| Crystal | Symmetry | Method | Vibrational free energy at 50 K [meV/atom] | Vibrational free energy at 100 K [meV/atom] | Vibrational free energy at 200 K [meV/atom] | Vibrational free energy at 298 K [meV/atom] | Vibrational free energy at 600 K [meV/atom] | Vibrational free energy at 1000 K [meV/atom] |
|---|---|---|---|---|---|---|---|---|
| Mg₂Sn₂As₃P | C2, no. 5 | r2SCAN+rVV10 | 34 | 30 | 12 | -18 | -149 | -382 |
| intermetallic MgHfNi₂Bi₂ | I4̄2d, no. 122 | r2SCAN meta-GGA | 27 | 23 | 2 | -29 | -171 | -418 |
| Gd2GeO5 | P21/c | r2SCAN meta-GGA | 63 | 61 | 50 | 31 | -63 | -244 |
| PdSiF₆ | R3̄, no. 148 | r2SCAN meta-GGA | 67 | 65 | 56 | 39 | -48 | -219 |